| crystal | symmetry | method | remark | energy of mixing from CaAg2GeS4 and CaAu2GeS4 in the I222 structure [meV/atom] |
|---|---|---|---|---|
| CaAgAuGeS4 | C2, no. 5 | PET-OMAD-S (machine-learned potential) | doubtful: the cell and its end members may not have kept one structure | 3.652 |
| Ca2Ag3AuGe2S8 | P2, no. 3 | SCAN+rVV10 | doubtful: it includes the strain energy of another functional's geometry | 4.645 |